DFT results

Formula	Space group	Method	Enthalpy of mixing ΔH_mix from the P4/nmm end members KCaAs and KCaBi [meV atom⁻¹]
potassium calcium bismuth arsenide (K2Ca2BiAs)	No. 99	MACE-MPA-0 (machine-learned potential)	10.07